| crystal | space group | case | method | remark | bulk modulus [GPa] |
|---|---|---|---|---|---|
| CaCoIn$_2$ | Cmcm | - | SevenNet-l3i5 (machine-learned potential) | - | 55 |
| TaFe4Cd | F-43m | - | MACE-MPA-0 (machine-learned potential) | - | 187 |
| NaInGeS$_4$ | I$\bar{4}$ | - | MACE-MPA-0+D3(BJ) (machine-learned potential) | - | 24 |
| Na$_2$PdSe$_2$ | Cmc2$_1$ | - | GGA-PBEsol | - | 35 |
| Rb$_3$CoH$_6$ | Fm$\bar{3}$m | - | GGA-PBEsol | - | 26 |
| LiScHf$_2$O$_6$ | R3 | in the LiScPb$_2$O$_6$ lattice | SevenNet-0+D3(BJ) (machine-learned potential) | - | 96 |
| LiSeO2F | P21/m | - | SevenNet-0 (machine-learned potential) | doubtful: it relaxed to a cell whose proportions differ from the given one's by over 8% | 9 |
| ScNbO4 | Cmmm | - | SevenNet-l3i5 (machine-learned potential) | - | 186 |